[r2SCAN+U] Ni₅HfO₁₀B₂ (#55), neutral O vacancy (VO), O-rich regime: formation energy = 4.91 eV
[r2SCAN+U] FeInB₂O₆ (#148), neutral O vacancy (VO), O-rich regime: formation energy = 4.92 eV
[r2SCAN] Pt₆Fe₅Ge (#71), neutral Fe vacancy (VFe), Fe-rich regime: formation energy = 0.76 eV
[r2SCAN] Hf3AlC (Cmcm), neutral Al vacancy, Al-rich: formation energy = 3.07 eV